Computed values

- Y6Zn23P (No. 225): r2SCAN imaginary part of the interband dielectric function at 0.5 eV 72, imaginary part of the interband dielectric function at 0.75 eV 44, imaginary part of the interband dielectric function at 1 eV 51, imaginary part of the interband dielectric function at 1.25 eV 43, imaginary part of the interband dielectric function at 1.5 eV 28, imaginary part of the interband dielectric function at 2 eV 26